First-principles data

crystal	symmetry	system	theory	energy of a vacancy of O in a face [eV]
Nb3BiO10	P-1	element: O	r²SCAN	-0.31